C on O's site near the interface of amorphous HfO2 on amorphous InGa3Zn2O8, 0.1 Å into the amorphous HfO2 from interface 1; TASK (remark: one site in one model; a metastable level in HSE06; the same calculation in HSE06 missed its lab check); (-1/-2) charge transition level above the VBM of amorphous InGa3Zn2O8: 2.26 eV
near-interface In_Al in an a-Al2O3/a-InGa3Zn2O8 stack, a-Al2O3 side, 2.3 Å from interface 2, site with 4 O nearest neighbors; HISS (remark: one site in one model; a metastable level in HSE06; the same calculation in HSE06 missed its lab check); (+1/0) charge transition level above the VBM of amorphous InGa3Zn2O8: 1.56 eV